* (100)-oriented ordered ZnSe0.2Te0.8 surface [I-4m2], 8.5 Å slab: HISS ionization potential 6.04 eV
* L10 FeNi, Sn_Ni center, 25% Sn-doped: DFT (r2SCAN) density of states within about 0.4 eV of the Fermi energy 0.599 states/eV per atom, spin polarization near E_F -44.18 %, net spin magnetic moment per cell 12.86 μB, largest local spin magnetic moment μ_spin 2.885 μB
* cobalt distannide [I4/mcm]: DFT (LDA) formation energy 0.00 eV/atom
* (001)-oriented Ni3Si4 surface [C2/m], 4.5 Å slab: MS-PBEl E_vac − E_F 4.48 eV
* (110)-oriented Rb2TeO2F4 surface [C2/m], 5.2 Å slab: DFT-PBEsol ionization potential 5.55 eV
* Al3Ni2Sc [P6_3/mmc]: MVS density of states within about 0.4 eV of the Fermi energy 0.369 states/eV per atom
* Sn2TiTe3Se3 [P1]: rev-vdW-DF2 formation energy -0.41 eV/atom
* SnPd4Ba2Sb3 [C222], Pt_Pd center (site 2 of 3), substituted fraction x = 1/12: DFT-PBEsol ΔE_sub 0.09 eV
* IrFeTiHf [F-43m]: DFT (r2SCAN) magnetization M 0.24 μ_B/atom
* Fe3PtNi4 [R-3m], neutral Pt-on-Fe antisite, 32-atom cell: HISS (remark: doubtful) net spin magnetic moment per cell 49.84 μB
* ordered Cs0.5K0.5MgSb [P4mm]: BEEF-vdW electron effective mass 0.14 mₑ
* (001)-oriented AgRbS3 surface [C2/c], 3.5 Å slab: DFT (r2SCAN) electron affinity (EA) 2.52 eV
* Ni4ZrHf2Si4 [Immm]: DFT-PBEsol atomic volume 13.8 Å³/atom
* Rh3Pt [P63/mmc]: vdW-DF3-opt1 density of states within about 0.4 eV of the Fermi energy 1.806 states/eV per atom
* Bi2Pd4Ba [P4_2/mnm], Va_Bi⁰ center, 28-atom supercell: DFT-PBEsol density of states within about 0.4 eV of the Fermi energy 0.571 states/eV per atom
* TiPtAuCu [I-4m2], neutral Cu-on-Ti antisite, 32-atom cell, from the pure elements: SG4 (remark: doubtful: it includes the strain energy of another functional's geometry) defect formation energy 1.22 eV